| Crystal | Theory | Excess volume introduced by the dopant [Å^3] | Residual energy (dopant removed) [eV] | Absolute residual ΔV after dopant removal [Å^3] |
|---|---|---|---|---|
| Ga substituting for Si in the amorphous Ti0.50(Si,Ge)0.50 film of a contact to Si0.5Ge0.5 (sample 7, site 11, 7 Ti and 2 Si neighbors) | r2SCAN | 1.99 | -0.00028 | 0.29 |
| Sb for Si in plane 4 (site 1, with 4 Si as neighbours) at a contact of amorphous Ti0.33Si0.67 on Si, sample 3 | r2SCAN | 6.64 | 0.00032 | 0.17 |